First-principles data

Q: What does PBEsol give for YHfZr2 in Cmmm, No. 65?
A: The Poisson's ratio (Hill average) is 0.308, the longitudinal speed of sound in a polycrystal is 4.030 km/s, the transverse speed of sound in a polycrystal is 2.122 km/s and the elastic Debye temperature is 246.4 K.

Q: What does PBEsol give for ordered Hf0.5Zr0.5Co2 in F-43m, No. 216?
A: The Poisson's ratio (Hill average) is 0.291, the longitudinal speed of sound in a polycrystal is 5.723 km/s, the transverse speed of sound in a polycrystal is 3.106 km/s and the elastic Debye temperature is 438.5 K.

Task: estimate the PBEsol result for ordered Zr0.5Ti0.5Si in Amm2, No. 38.
Answer: Poisson's ratio (Hill average) 0.243, longitudinal speed of sound in a polycrystal 7.384 km/s, transverse speed of sound in a polycrystal 4.301 km/s and elastic Debye temperature 563.9 K

Task: estimate the r2SCAN result for TaMoW2 in Fm-3m, No. 225.
Answer: Poisson's ratio (Hill average) 0.313, longitudinal speed of sound in a polycrystal 5.167 km/s, transverse speed of sound in a polycrystal 2.695 km/s and elastic Debye temperature 354.0 K

Q: What does PBEsol give for K2CaZnF6 in Fm-3m, No. 225?
A: The Poisson's ratio (Hill average) is 0.319, the longitudinal speed of sound in a polycrystal is 5.523 km/s, the transverse speed of sound in a polycrystal is 2.848 km/s and the elastic Debye temperature is 384.4 K.

Q: What does MACE-MPA-0+D3(BJ) (machine-learned potential) give for Sr2ZrPdO6 in Fm-3m, No. 225?
A: The Poisson's ratio (Hill average) is 0.298, the longitudinal speed of sound in a polycrystal is 6.349 km/s, the transverse speed of sound in a polycrystal is 3.402 km/s and the elastic Debye temperature is 477.7 K.

Q: What does PBEsol give for Mo3Pb in Pm-3n?
A: The Poisson's ratio (Hill average) is 0.320, the longitudinal speed of sound in a polycrystal is 5.306 km/s, the transverse speed of sound in a polycrystal is 2.731 km/s and the elastic Debye temperature is 355.5 K.

Q: What does PBEsol give for W2CSi in Imm2?
A: The Poisson's ratio (Hill average) is 0.270, the longitudinal speed of sound in a polycrystal is 5.577 km/s, the transverse speed of sound in a polycrystal is 3.130 km/s and the elastic Debye temperature is 446.2 K.

Task: estimate the PBEsol result for MoCo2 in Immm, No. 71.
Answer: Poisson's ratio (Hill average) 0.307, longitudinal speed of sound in a polycrystal 6.528 km/s, transverse speed of sound in a polycrystal 3.445 km/s and elastic Debye temperature 504.8 K

Q: What does PBEsol give for Ta3Mo5 in Im-3m, No. 229?
A: The Poisson's ratio (Hill average) is 0.326, the longitudinal speed of sound in a polycrystal is 5.447 km/s, the transverse speed of sound in a polycrystal is 2.769 km/s and the elastic Debye temperature is 366.0 K.

Task: estimate the HSE06 result for MgTiCu4 in F-43m, No. 216.
Answer: Poisson's ratio (Hill average) 0.317, longitudinal speed of sound in a polycrystal 5.210 km/s, transverse speed of sound in a polycrystal 2.697 km/s and elastic Debye temperature 373.6 K

Q: What does PBEsol give for Ca6Mg2N in Fm-3m?
A: The Poisson's ratio (Hill average) is 0.287, the longitudinal speed of sound in a polycrystal is 5.016 km/s, the transverse speed of sound in a polycrystal is 2.743 km/s and the elastic Debye temperature is 294.5 K.